Calculated properties

Crystal & System & Method & r$_{min}$(Co–O), charge state q = +4 [Å] & off-centre displacement of the Co atom at charge +4 [Å] & r$_{min}$(Co–O), charge state q = +3 [Å] & off-centre displacement of the Co atom at charge +3 [Å] & r$_{min}$(Co–O), charge state q = +1 [Å] & off-centre displacement of the Co atom at charge +1 [Å] \\
\hline
cubic scandium oxide & $\mathrm{Co_{Sc}}$, Wyckoff 8a site, 6-fold coordinated by O, mean neighbour distance 2.12 Å & DFT-HSE06 & 1.83 & 0.00 & 1.83 & 0.00 & 1.93 & 0.00 \\